formula, symmetry, case, theory, remark, energy of formation [eV]
ZnAgAu₂Sc₂Mg₂, #115, "neutral Sc-on-Ag antisite defect, vs. pure elements, 32 atoms/cell", HSE06, doubtful: it includes the strain energy of another functional's geometry, 0.92
CaScAu4Al2, R-3m, "neutral Sc-on-Ca antisite, 32-atom cell, from the pure elements", r²SCAN+SOC, doubtful: it includes the strain energy of another functional's geometry, -0.07
CoMnP₆, #12, "neutral Mn vacancy defect, vs. pure elements, 32 atoms/cell", r2SCAN, -, 3.77
Ga₅In₃P₈, #8, "neutral Ga self-interstitial, vs. pure elements, 48 atoms/cell", PBEsol, -, 2.85